First-principles data

monoclinic rubidium copper plutonium telluride (Rb₂Cu₂PuTe₄) in C2/m, No. 12 by r2SCAN+rVV10 => net moment 0.49 μB/atom
BaCu2Sb2 in P4/nmm by DFT (r2SCAN) => reflectance (450 nm) 48 %, reflectance (550 nm) 39 %, reflectance (633 nm) 34 %, reflectance (650 nm) 33 %
tetragonal LiCa₂C₃H in P4/mbm, No. 127 by hybrid DFT (HSE06) => calculated band gap 1.99 eV
rhombohedral Sc-Mg-Pd-Zn compound Sc₄MgPdZn₂ in R-3m, No. 166 by DFT (r2SCAN) => interband ε2 (0.5 eV) 82, interband ε2 (0.75 eV) 30, interband ε2 (1 eV) 18, interband ε2 (1.25 eV) 20, interband ε2 (1.5 eV) 17, interband ε2 (2 eV) 15
monoclinic mercury vanadium bromide (Hg₂V₃Br₈) in C2/m, No. 12 by r2SCAN+U+rVV10 => states at the Fermi level per eV per atom of its element (Hg 5d) 0.004, states at the Fermi level per eV per atom of its element (V 3d) 0.84, states at the Fermi level per eV per atom of its element (Br 4p) 0.084
tetragonal strontium copper aluminum silicide (SrCuAlSi₂) in I-4m2, No. 119 by DFT (r2SCAN) => colour CIELAB (L*) 75, colour CIELAB (a*) -2, colour CIELAB (b*) -5, colour CIELAB (C*) 5
AlPS4 in P21/c by hybrid DFT (HSE06) => calculated least direct gap 3.45 eV, calculated band gap with spin-orbit coupling 3.43 eV
HfNi4Sn in F-43m by DFT (r2SCAN) => net spin moment (with spin-orbit coupling) 0.32 μB per formula unit
monoclinic Cu-Zn-Ga compound CuZnGa₃ in C2/m, No. 12 by DFT (r2SCAN) => wavelength (dip in reflectance) 580 nm, reflectance (dip in reflectance) 77 %
Mn(H2PO2)2 in R-3 by DFT (r2SCAN) => electron density of states mass 3.5 m_e, effective density of conduction states at 300 K 1.7e+20 per cm³, distance to the next conduction band of its spin 0.01 eV, hole density of states mass 18 m_e, effective density of valence states at 300 K 2e+21 per cm³, distance to the next valence band of its spin 0.00 eV
monoclinic sodium calcium protactinium telluride (Na₂Ca₃PaTe₆) in C2/m, No. 12 by hybrid DFT (HSE06) => calculated band gap 2.25 eV
rhombohedral Y₂Fe₁₇N₃ in R-3m, No. 166 by DFT (r2SCAN) => field gradient Vzz (Y) 5.31 ×10²¹ V/m², field gradient's asymmetry (Y) 0.00, field gradient Vzz (N) -1.68 ×10²¹ V/m², field gradient's asymmetry (N) 0.09, quadrupole coupling size (N) 0.831 MHz, highest NQR line (N) 0.642 MHz
orthorhombic scandium iron carbide (Sc₂Fe₅C₄) in Fmmm, No. 69 by DFT (r2SCAN) => unscreened plasma energy of free electrons 3.14 eV, least unscreened plasma energy over polarisations 2.65 eV, lowest plasmon 11.47 eV, sunlight absorbed by an opaque piece 47 %, daylight through a 10 nm film 23 %, width of hyperbolic range 0.00 eV
orthorhombic Hf₂BN in Cmcm, No. 63 by DFT (r2SCAN) (remark: metallic, and in good metals electrons carry most of the heat) => bulk over shear modulus 1.56, longitudinal sound speed 5.76 km/s, transverse sound speed 3.38 km/s, mean sound speed 3.75 km/s, Debye temperature 484 K, minimum lattice thermal conductivity 1.3 W/(m K)
triclinic niobium sulfide (Nb₃S₅) in P1, No. 1 by DFT (r2SCAN) => elastic constant (C45) -1.4 GPa, elastic constant (C46) 8.4 GPa, elastic constant (C56) -1.0 GPa
YIrPtGe2 in P4/nmm by DFT (r2SCAN) => electrons per atom (filled shells, Y 4d) 2.0, band centre from the Fermi level (filled shells, Y 4d) -2.94 eV, electrons per atom (filled shells, Ir 5d) 8.1, band centre from the Fermi level (filled shells, Ir 5d) -3.30 eV, electrons per atom (filled shells, Pt 5d) 9.0, band centre from the Fermi level (filled shells, Pt 5d) -4.29 eV